Task: estimate the HSE06 result for BaSrCd4Ag2Zn2 in Amm2.
Answer: isotropic aggregate V$_P$ 2.993 km/s, polycrystalline shear wave velocity 1.458 km/s and Debye temperature (elastic) 165.3 K

Task: estimate the r2SCAN result for Rb2TiBr2Cl4 in I4/mmm.
Answer: maximum phonon frequency at Γ (simulation cell) 332.8 cm⁻¹ and mixing energy relative to Rb$_2$TiBr$_6$ and Rb$_2$TiCl$_6$ in the Fm-3m structure 2.714 meV atom⁻¹

Task: estimate the OFR2 result for Ta2WZrC4 in Cmmm (remark: doubtful: it includes the strain energy of another functional's geometry).
Answer: heat of formation -0.6 eV/atom

Q: What does PBEsol give for Ag$_2$KCsTe$_2$ in P-3m1, No. 164?
A: The mean atomic volume is 33 Å3/atom.